Calculations on In4SiO8 (space group C2/m) with DFT (PBEsol) yield a formation energy of -1.76 eV/atom.

Calculations on In2GaAlSb4 (space group Amm2) with DFT (PBEsol) yield a formation energy of -0.08 eV/atom.

Calculations on Mg4Sn4Te3SSe4 (space group P1) with r2SCAN meta-GGA yield a formation energy of -0.76 eV/atom.

Calculations on Sc3Pb7 (space group Cmmm) with HSE06 hybrid DFT yield a formation energy of -0.24 eV/atom.

Calculations on Ca5BiPO2 (space group Cm) with mBEEF yield a formation energy of -1.94 eV/atom.

With DFT-LDA, we obtain for PtCo4Ni3 (space group P3m1) (remark: doubtful: it includes the strain energy of another functional's geometry) a formation energy of 0.09 eV/atom.

With r2SCAN meta-GGA, we obtain for Pd3IrTe6 (space group Cm) (remark: doubtful: it includes the strain energy of another functional's geometry) a formation energy of -0.25 eV/atom.

Calculations on BaNi2Si (space group R3m) with HSE06 hybrid DFT yield a formation energy of -0.34 eV/atom.

Calculations on Fe8Co (space group I4/mmm) with PET-OMat-S (machine-learned potential) yield a formation energy of -0.02 eV/atom.

Calculations on K4Au2PBi (space group Amm2) with PET-OMAD-S (machine-learned potential) yield a formation energy of -0.42 eV/atom.

Calculations on TiMo5Ge2 (space group P-4m2) with SevenNet-0 (machine-learned potential) yield a formation energy of -0.41 eV/atom.

Calculations on Fe4Ti3Si (space group Im-3m) with HSE06 hybrid DFT (remark: doubtful: it includes the strain energy of another functional's geometry) yield a formation energy of -0.09 eV/atom.